Simulation summary

[rev-vdW-DF2] trigonal Sn2PtS2Se4 [P3m1, trigonal], neutral S antisite on the Se site (site 3 of 4), 63-atom cell, from the pure elements (remark: doubtful: it includes the strain energy of another functional's geometry): energy of formation = -0.2 eV
[mBEEF] rhombohedral Mg2AlBiO6 [R3, rhombohedral], neutral Bi vacancy, 40-atom cell, from the pure elements (remark: doubtful: it includes the strain energy of another functional's geometry): energy of formation = 8.4 eV
[r2SCAN+SOC] triclinic Pb3CdSSe3 [P1, triclinic], neutral Cd antisite on the Pb site (site 1 of 3), 32-atom cell, from the pure elements (remark: doubtful: it includes the strain energy of another functional's geometry): energy of formation = -0.1 eV
[vdW-DF-cx] monoclinic Mo2Ru3Si3Ge2 [P2/m, monoclinic], neutral Ru vacancy (next to 2 Ge, 2 Mo, 4 Ru and 6 Si), 30-atom cell, from the pure elements (remark: doubtful: it includes the strain energy of another functional's geometry): energy of formation = 1.9 eV
[HSE06] orthorhombic Ga4PAs2Sb [Amm2, orthorhombic], neutral As vacancy, 32-atom cell, from the pure elements (remark: doubtful: it includes the strain energy of another functional's geometry): energy of formation = 2.9 eV
[HSE06] La5Si2Te [Fmmm], neutral Te-on-Si antisite (site 1 of 2), 32-atom cell, from the pure elements (remark: doubtful: it includes the strain energy of another functional's geometry): energy of formation = -1.4 eV
[r²SCAN] trigonal Co2BiO6 [P-31m, trigonal], neutral Co self-interstitial, 27-atom cell, from the pure elements: energy of formation = -2.3 eV
[PET-MAD-S 1.6+D3(BJ) (machine-learned potential)] trigonal Bi5SbTe9 [P3m1, trigonal], neutral Te vacancy (site 5 of 9), 45-atom cell, from the pure elements: energy of formation = 2.1 eV
[HSE06] orthorhombic In8N3As5 [Pmm2, orthorhombic], neutral In vacancy (site 2 of 5), 32-atom cell, from the pure elements (remark: doubtful: it includes the strain energy of another functional's geometry): energy of formation = 3.8 eV
[r²SCAN] monoclinic Ta5Nb2MoC8 [C2/m, monoclinic], neutral B interstitial, 32-atom cell, from the pure elements: energy of formation = 2.9 eV
[PBEsol] hexagonal LaIr3Pt2 [P6/mmm, hexagonal], neutral La vacancy, 36-atom cell, from the pure elements: energy of formation = 6.8 eV
[r2SCAN+rVV10] Sc3MnAl3Si2 [P31m], neutral Sc vacancy, 27-atom cell, from the pure elements (remark: not the ground state): energy of formation = 3.1 eV